When Mn/Mo(110) (single adatom, 1.5% biaxial tensile strain) is calculated with r²SCAN+rVV10 (remark: not checked against measurements), the minimum activation energy for surface diffusion by hopping is 0.271 eV.